low-density amorphous InGaZnO4 (5.53 g/cm³), O atom (bonded to 1 In, 1 Ga and 1 Zn; 2.79 Å from the defect) at an O vacancy holding one H (charge -1; as H on metal; the missing O was bonded to 4 In; nearest metals In at 1.9 Å, In at 2.0 Å, In at 2.5 Å, In at 2.7 Å and Ga at 3.6 Å)
functional: LAK on r2SCAN geometries
remark: such values missed their lab check; a learned potential made the glass; metals trap two of the electrons, and in HSE06 such forms are almost never as stable as charge +1; includes a lasting rearrangement of the glass
¹⁷O quadrupolar coupling constant C_Q: 4.57 MHz

single interstitial Cu atom in a-W39Si23N38, relaxed from the largest voids, mean over sites
functional: RPBE on r2SCAN geometries
remark: the same calculation in r2SCAN missed its lab check; a learned potential made the glass; single hops understate the barrier to diffusion
minimum single-hop barrier: 0.83 eV
solution energy at the easiest hop's saddle against bulk Cu: 1.25 eV

Hf_Al in the surface plane of γ-TiAl(110) (Al termination), indices of the four-atom cell
functional: BEEF-vdW on rescaled rev-vdW-DF2 geometries
remark: the same calculation in rev-vdW-DF2 missed its lab check on pure metals
energy to replace one aluminum atom with hafnium using the elemental solids as reservoirs: 1.07 eV
solute segregation energy (zero at the corresponding site 5.5 Å deep, negative where this site is more stable): -0.36 eV

amorphous mixed oxide of indium, gallium and zinc in the atomic proportions 5:1:6, Zn atom (neighbours O at 1.93, 1.96, 2.02 and 2.07 Å; nearest metal In at 2.86 Å; 4.72 Å from the defect) at an O vacancy holding one H (charge 0; as H on metal; the missing O was bonded to 2 In and 2 Zn; nearest metals In at 1.8 Å, In at 2.0 Å, In at 2.5 Å, Zn at 2.5 Å and Zn at 2.8 Å)
functional: DFT-r2SCAN
remark: not checked against measurements; a learned potential made the glass; it may ionize in a larger cell; the isotropic part lacks core polarization; this form is never the stable one in HSE06
⁶⁷Zn isotropic hyperfine parameter A_iso: 15.1 MHz
principal value of A(⁶⁷Zn) with the smallest magnitude: 14.3 MHz
principal ⁶⁷Zn HFCC (middle in magnitude): 14.6 MHz
⁶⁷Zn hyperfine tensor eigenvalue of greatest magnitude: 16.4 MHz

pristine W(110), reaction AlMe3 → C3H8Al* + H* (by C-H scission; AlMe3 = trimethylaluminium) at a full inhibitor layer of bis(dimethylamino)dimethylsilane (bound by SiMe2(NMe2)2 → SiC4H12N* + C2H6N*; 1.3 per nm²), 1.48 nm² cell
functional: rev-vdW-DF2//r2SCAN+rVV10
remark: not checked against measurements; a higher saddle may lie on the way; from a constrained structure, not a true saddle; the top may be a constrained point on the way into the layer
TS energy relative to separated reactants: 0.20 eV
transition-state energy difference between the inhibited and uninhibited surfaces (inhibited − uninhibited, each at its best site): 1.61 eV

Si, substitutional tungsten atom, net spin 2 μB at charge 0 and 1 μB at charge -1
functional: DFT-r2SCAN
remark: one charge would lose its carrier to a band; such values missed their lab check
emission linewidth at 0 K for hole capture by the -1 charge state: 0.09 eV

alpha-Al2O3 (space group R-3c), iron in an interstitial position, charge +2, no free-carrier scattering, 1e20 defects/cm³
functional: r2SCAN + T-matrix and Boltzmann transport
remark: this method missed its lab check on dopants that give free carriers; the defect's scattering is probably a little low
phonon thermal conductivity normal to the c-axis at room temperature: 30.7 W m-1 K-1
lattice contribution to the thermal conductivity in the c direction at room temperature: 32.0 W m-1 K-1

SiGe (F-43m) with Al on 3.7% of the Ge sites (8.7×10²⁰ cm⁻³), ordered alloy, periodic array of neutral dopants, at the undoped r2SCAN lattice, no spin-orbit coupling
functional: DFT-r2SCAN
remark: the same calculation in HSE06 missed its lab check
computed ΔEg on doping (host-like band edges): -0.060 eV

hydroxylated anatase TiO2(001) (4.7 terminal OH per nm²) with adsorbed MoOCl4, coverage 0.78 per nm², intact
functional: ωB97M-V//r2SCAN+rVV10
remark: not checked against measurements; the real surface's reconstruction is left out
Ead (negative values indicate attraction to the surface): -1.21 eV

Hf-substitutional S in freestanding ML 1T-HfS2
functional: rev-vdW-DF2
remark: one charge is never the lowest in HSE06 (negative U); such values missed their lab check
acceptor ionization energy (-1/0): 1.33 eV
E_CBM - E(-1/0): -0.10 eV
(0/-1) charge transition level relative to the vacuum level: -5.19 eV
E(-2/-1) - E_VBM: 1.33 eV
E_CBM - E(-2/-1): -0.10 eV
(-1/-2) charge transition level relative to the vacuum level: -5.19 eV

β-Si3N4, phosphorus substitutional on silicon next to oxygen in an interstitial position, charge 0, spin 1/2, about Cs symmetry, nucleus: O with 1 P at 1.49 Å, part of the defect, 4.48 Å from the atom with the most spin
functional: DFT-HSE06
oxygen-17 hyperfine interaction tensor eigenvalue closest to zero: 0.07 MHz
principal component of A(¹⁷O) with the second-largest magnitude: 0.13 MHz
largest-magnitude principal value of the ¹⁷O hyperfine tensor: -0.19 MHz
core contribution to the ¹⁷O Fermi contact term: 0.00 MHz

pseudomorphic Mo on Re(0001)
functional: r2SCAN+rVV10
remark: this method missed its lab check on wetting
energy per atom to add ML 1, referenced to strain-free bulk metal (negative if wetting): 0.30 eV
layer-resolved formation energy per atom, ML 2, relative to unstrained bulk metal: 0.36 eV
layer-resolved formation energy per atom, ML 3, relative to unstrained bulk metal: 0.40 eV
energy per unit area to cover the bare substrate with one monolayer taken from the bulk metal: 0.74 J/m²
monolayer binding energy per adatom, relative to atoms in vacuum, for the first ML (> 0 if bound): 5.68 eV
overlayer-to-subsurface energy difference per atom, E_sub − E_surf, for the first ML capped by one substrate layer: 0.29 eV

gas-phase dissociative electron attachment e⁻ + AcOtBu → (CH3)3COCO⁻ + CH3, parent molecule: tert-butyl acetate
functional: B2GP-PLYP-D3(BJ)//ωB97X-D3(BJ)
remark: not checked against measurements
reaction threshold energy from thermochemistry at 0 K: 2.60 eV

pristine Ru(10-10) surface, etch step HBr(g) → Br (on 2 Ru) + H (on 3 Ru) (HBr breaking its H-Br bond), 0.92 nm² cell
functional: r2SCAN+rVV10
remark: its electronic state is in doubt; r2SCAN+rVV10's magnetism here may be an artefact
ZPE correction to the reaction energy (separated reactants → product): 0.01 eV

clean Si-Co-Si trilayer-terminated CoSi2(111), C atom (bonded to O and Co) of intact adsorbed CoCp(CO)2, coverage 0.91 per nm²
functional: r2SCAN on r2SCAN+rVV10 geometries
remark: partly dissociated, with a bond stretched by over 18%
initial-state Bader charge of C (no core hole): 1.00 e
Bader charge on core-ionised C, counting the hole's positive charge: 0.34 e
adsorbate's uptake of Bader electrons in response to core ionisation (overstates the charge transfer): 0.91

the gas-phase insertion RhCl(CO)2 + SiF2 → Rh(SiClF2)(CO)2
functional: ωB97X-D3(BJ)
entropy change of the reaction at 298 K and 1 bar: -164.4 J/(mol K)
vibrational zero-point term in ΔrH: 6.5 kJ mol⁻¹

orthorhombic RuSb (space group Pnma)
functional: TASK
remark: not checked against measurements
SF, summed over both spins: 24.9 Å⁻²
average Fermi velocity: 3.89 ×10⁵ m/s
DOS at EF: 0.942 states/(eV atom)

the aqueous cleavage of the Hf-O bond of Hf(OH)3-OHf(OH)3 (a cluster model of HfO2) by H2SO4, 3 further explicit waters, etchant at 1 mol/L, its parts already together, a path on which the metal first binds the new group
functional: ωB97M-V/C-PCM//B3LYP-D4
remark: this method missed its lab check; includes the metal's uptake of water; the metal may hold too few waters; forms with a further bridge, which can be much lower, were left out
relative Gibbs energy of the pre-reactive complex (25 °C, separated reactants as zero): -169.0 kJ mol⁻¹
relative Gibbs energy of TS1 (Hf-O formation, 25 °C, separated reactants taken as zero): -148.0 kJ mol⁻¹
Gibbs free energy of the first intermediate (bond intact, new non-water ligand on the metal) relative to the separated reactants at 25 °C: -233.7 kJ mol⁻¹
ΔG(IM2) relative to isolated reactants (bond unbroken, new metal-bound group other than H₂O, T = 25 °C): -153.2 kJ mol⁻¹
ΔG(TS3, Hf–O cleavage) vs. separated reactants at 25 °C: -150.1 kJ mol⁻¹
ΔG of the product complex vs. separated reactants (25 °C): -213.8 kJ mol⁻¹

cubic BAs, iron substitutional on boron, neutral, 1 unpaired electron, 1e20 defects/cm³, 300 K, relaxation-time approximation
functional: HSE06 (partly with r2SCAN force constants) + T-matrix and Boltzmann transport
remark: the same calculation in r2SCAN missed its lab check; leaves out scattering by the defect's spin or reorientation; rough, as its spin state depends on the k-points
frequency at which the cumulative κL reaches 50% of its total: 5.5 THz
phonon mean free path at 50% cumulative thermal conductivity: 59 nm

amorphous In-Ga-Zn oxide (In:Ga:Zn = 4:1:1), In atom (with a share of the trapped electrons; neighbours O at 2.07, 2.10, 2.30 and 2.43 Å; nearest metal Ga at 2.80 Å; 1.67 Å from the defect) at an O vacancy (charge 0; the missing O was bonded to 1 In, 1 Ga and 2 Zn; nearest metals Ga at 1.6 Å, In at 1.7 Å, Zn at 2.4 Å, Zn at 2.5 Å and Zn at 3.5 Å)
functional: LAK on r2SCAN geometries
remark: such values missed their lab check, which had only other elements; a learned potential made the glass
indium-115 quadrupolar coupling C_Q: 286 MHz
electric field gradient asymmetry parameter: 0.29

gaseous YF, name: yttrium monofluoride
functional: ωB97M-V//ωB97X-D3(BJ)
remark: not checked against measurements
IP_vert: 6.68 eV
VEA: 0.08 eV

Pd3As (space group I-4), r2SCAN structure
functional: LAK
areal ballistic conductance for transport normal to the (001) plane: 0.396 ×10¹⁵ S/m²
areal ballistic conductance for transport normal to the (100) plane: 0.253 ×10¹⁵ S/m²
areal ballistic conductance for transport normal to the (110) plane: 0.258 ×10¹⁵ S/m²
areal ballistic conductance for transport normal to the (101) plane: 0.376 ×10¹⁵ S/m²
areal ballistic conductance for transport normal to the (111) plane: 0.362 ×10¹⁵ S/m²

one In atom on free-standing monolayer h-BN with a divacancy
functional: rev-vdW-DF2 on r2SCAN+rVV10 geometries
remark: not checked against measurements; leaving the opening costs more
out-of-plane migration barrier through the layer from the landing site: 0.51 eV

bare AlN(10-10), ordered monolayer of the thiol C18H38S (R-SH → RS* + H*, R = octadecyl, H* on a surface anion), 3.24 molecules per nm², 1 per cell
functional: BEEF-vdW on rev-vdW-DF2 geometries
remark: this kind of calculation missed its lab check; such changes were mostly too negative
surface-dipole contribution to the work function change on coating (vacuum-level step, no band bending): -0.82 eV

tetragonal BaRh2Ge2 (space group I4/mmm), r2SCAN structure
functional: HSE06 + Boltzmann transport with a constant mean free path
remark: the same calculation in r2SCAN missed its lab check; the mean Hall coefficient's sign depends on the scattering that is assumed
low-field Hall coefficient R0 for H ∥ a at T = 295 K: 8.79 ×10⁻¹⁰ m³/C
RH (ordinary, B → 0, B ∥ c, T = 295 K, negative if electron-like): -11.0 ×10⁻¹⁰ m³/C
direction-averaged ordinary low-field Hall coefficient RH at 295 K (negative for electrons): 2.21 ×10⁻¹⁰ m³/C

CHOH on the N/Ti-terminated (100) surface of TiN
functional: RPBE//rev-vdW-DF2
remark: the same calculation in rev-vdW-DF2 missed its lab check
formation energy taking CH4(g), H2O(g) and H2(g) as reference states: 2.91 eV

gaseous MoCp2(NH2)2⁺, doublet, rearranged, cation of: diamidobis(cyclopentadienyl)molybdenum
functional: ωB97X-D3(BJ)
ZPVE: 6.213 eV

In2O3 in the amorphous phase, H on metal at an O vacancy holding one H (charge +1)
functional: LAK on r2SCAN geometries
remark: such values missed their lab check, which had only other elements; a learned potential made the glass; some sites include a lasting rearrangement of the glass
magnitude of the ²H NQCC C_Q, 12-site average: 0.047 MHz
²H quadrupole coupling e²qQ/h (C_Q), smallest magnitude among 12 sites: 0.028 MHz
maximum magnitude of the ²H quadrupolar coupling constant C_Q over 12 sites: 0.068 MHz
1σ dispersion in the magnitude of C_Q (e²qQ/h) for ²H over 12 sites: 0.011 MHz

rock salt Ga0.75Sc0.25N with In on 16.7% of the cation sites, stress-free, one quasi-random Ga28Sc12In8N48 cell
functional: HSE06 on r2SCAN+rVV10 geometries
remark: this method missed its lab check
computed band gap (counting any defect levels): 2.42 eV

amorphous mixed oxide of indium, gallium and zinc in the atomic proportions 1:1:2, Ga atom (bonded to 4 O at 1.83 to 1.88 Å), defect-free, quenched sample 6
functional: r2SCAN with semicore states
remark: such values missed their lab check; a learned potential made the glass
quadrupole interaction constant C_Q of the ⁷¹Ga nucleus: -12.2 MHz

gas-phase reaction V(NiPr2)4 → VH(NiPr2)3 + iPrN=CMe2
functional: PBE0-D3(BJ)
remark: not checked against measurements
298 K reaction enthalpy: 103.0 kJ mol⁻¹
entropy change of the reaction at 298 K and 1 bar: 244 J/(mol K)

hexagonal La2O3 (space group P-3m1), Zn on La's site, in the growth that favours it most, with chemical potentials relative to the elements of -2.18 eV for Zn and -7.53 eV for La
functional: r2SCAN with HSE06 band edges
remark: not checked against measurements
defect formation energy at the valence band maximum (q = +1): 0.70 eV
defect formation energy at the valence band maximum (q = 0): 2.35 eV
defect formation energy at the valence band maximum (q = -1): 3.13 eV
defect formation energy at the valence band maximum (q = -2): 8.01 eV
defect formation energy at the valence band maximum (q = -3): 12.31 eV
formation energy for EF in the middle of the band gap: 0.49 eV